Calculated properties

1. Er₃Si₅ on top of Cd₂SeTe (110): r²SCAN with HSE06 band edges (remark: this method failed a lab check: a barrier's change between two contacts on one III–V crystal; this method failed a lab check: a barrier's change between two nitrides or other such compounds on Si or Ge; 4f levels left out) electron barrier -0.20 eV, hole barrier 1.30 eV
2. Zr(0001) on NaF(001) (rock salt structure): r²SCAN+rVV10 with HSE06 band edges electron barrier 2.04 eV
3. YCu₂ on top of SiGe (001): r²SCAN with HSE06 band edges (remark: this method failed its lab check) electron barrier 0.08 eV, hole barrier 0.95 eV
4. (101)-oriented NiGe contact on (111)-oriented germanium, with phosphorus substituted for germanium at the interface, 1.79×10¹⁴ per cm²: r2SCAN meta-GGA (remark: an idealized interface; this method failed its lab check) electron barrier 0.28 eV, hole barrier 0.08 eV
5. Ta on top of ZnSe (001): r²SCAN with HSE06 band edges (remark: this method failed a lab check: a barrier's change between two contacts on one III–V crystal; this method failed a lab check: a barrier's change between two nitrides or other such compounds on Si or Ge) electron barrier 1.30 eV, hole barrier 0.99 eV
6. Fe₃Al₂Si₄ (001)/Tl₂O (0001) interface: r²SCAN+rVV10 with HSE06 band edges (remark: this method failed a lab check: a barrier's change between two metals on one substrate) electron barrier -0.24 eV, hole barrier 1.20 eV
7. Th (110)/ZnFe₂O₄ (110) interface: r²SCAN+rVV10 with HSE06 band edges (remark: this method failed a lab check: a barrier's change between two metals on one substrate) electron barrier 1.02 eV, hole barrier 1.87 eV
8. Sb on top of In₂AsP (110): r²SCAN with HSE06 band edges (remark: this method failed a lab check: a barrier's change between two contacts on one III–V crystal; this method failed a lab check: a barrier's change between two nitrides or other such compounds on Si or Ge) electron barrier 0.07 eV, hole barrier 0.68 eV
9. AuZn (110)/Zn₂SnO₄ (100) [spinel (110)] interface: r²SCAN+rVV10 with HSE06 band edges (remark: this method failed a lab check: a barrier's change between two metals on one substrate) electron barrier 0.05 eV, hole barrier 2.77 eV
10. Zr₂Ag on top of c-BN (110): r²SCAN with HSE06 band edges (remark: this method failed its lab check) electron barrier 3.12 eV, hole barrier 2.66 eV
11. YCu₅ on top of Si (110): r²SCAN with HSE06 band edges (remark: this method failed its lab check) electron barrier 0.49 eV, hole barrier 0.63 eV
12. Ni₂Ge on top of InAlAs₂ (001): r²SCAN with HSE06 band edges (remark: this method failed a lab check: a barrier's change between two contacts on one III–V crystal; this method failed a lab check: a barrier's change between two nitrides or other such compounds on Si or Ge) electron barrier 0.75 eV, hole barrier 0.61 eV